Simulation summary

Compound; System; Theory; Remark; Reactant complex (RC) electronic energy relative to infinitely separated reactants [kJ mol⁻¹]; Electronic energy ΔE of the first TS (formation of the zirconium-fluorine bond) with the isolated reactants as zero [kJ mol⁻¹]; Electronic energy of the second transition state relative to the separated reactants (Zr-F forms and Zr-O breaks) [kJ/mol]; Electronic energy change from separated reactants to the second intermediate, in which the metal has gained a ligand other than water and the bond is still intact [kJ mol⁻¹]; ΔE‡ of TS3 for 2 H transfers, measured from the separated reactants [kJ mol⁻¹]
ZrO2 etching by aqueous HF2⁻ plus NH4⁺ (cluster Zr(OH)3-OZr(OH)3, Zr-O bond broken); 3 additional explicit water molecules, 1 M preassociated etchant, incoming ligand binds to the metal first; ωB97M-V/SMD//B3LYP-D4; "this method missed its lab check; includes the metal's uptake of water; the metal may hold too few waters; forms with a further bridge, which can be much lower, were left out"; -155.0; -145.5; -178.0; -239.4; -199.4